DFT results

formula, case, method, remark, outward kinetic energy left to the F once it has escaped (estimated after a recoil of 10.02 eV) [eV]
pristine Al(110) after an uptake of 17.8 F atoms nm⁻², "recoil ejection of F from the surface, 0.90 nm² slab at 0 K, outermost F launched along the outward normal, 2 bonds to substrate Al", r2SCAN molecular dynamics, not checked against measurements; the fragment may still share charge with the slab where its flight was stopped, 0.28